formula & space group & theory & remark & HSE06 migration energy for vacancy-mediated F diffusion along the most favorable pathway [eV] \\
\hline
F2 Mg1 & Pbcn, orthorhombic & a search for hops corrected in HSE06 (with a learned potential, which alone relaxed some or all structures) & here with no correction for the supercell's size & 0.758 \\